First-principles data

crystal	space group	system	expt.	functional	remark	result
In8CuCoPd2	P422	-	-	revPBE	-	density of states within about 0.4 eV of the Fermi level 0.558 states/eV per atom; shear modulus (Hill average) 22.14 GPa; Young's modulus (Hill average) 59.60 GPa; highest zone-centre vibration of the computed cell 196.4 cm⁻¹; Poisson's ratio (Hill average) 0.346; longitudinal speed of sound in a polycrystal 3.388 km/s
PdMn	P4/mmm	neutral vacant manganese site, simulation box of 32 atoms	-	PBEsol	-	density of states within about 0.4 eV of the Fermi level 0.573 states/eV per atom; spin polarisation near the Fermi level 1.10 %; net spin moment of the cell 4.468 μB; largest spin moment on one atom 3.749 μB
ZrHfS4	C2/m	ultrathin sheet, 3 monolayers	-	LDA	-	computed band gap 0.86 eV
ZnSn3O4	Pmm2	ultrathin sheet, 2 monolayers	-	r2SCAN+D3(BJ)	doubtful	electron affinity 2.72 eV
alpha-cristobalite silicon dioxide	-	-	formation enthalpy = -909.5 kJ/mol (α-cristobalite, 298 K)	PBEsol	-	formation energy -2.88 eV/atom
ZnBe5Hg3Cd3S12	P31m	-	-	LDA	-	hole mass (harmonic mean over directions) 0.331 m_e
CdTe (cadmium telluride)	P3m1	cadmium-site indium, on 1 of 18 sublattice sites	-	PBEsol	doubtful	net spin moment of the cell 0.241 μB; largest spin moment on one atom 0.048 μB
Zr4Hf4SiCN6	P2/m	-	-	MACE-MPA-0 (machine-learned potential)	-	shear modulus (Hill average) 114.2 GPa; Young's modulus (Hill average) 293.0 GPa; highest zone-centre vibration of the computed cell 509.3 cm⁻¹; Poisson's ratio (Hill average) 0.282; longitudinal speed of sound in a polycrystal 6.223 km/s; transverse speed of sound in a polycrystal 3.426 km/s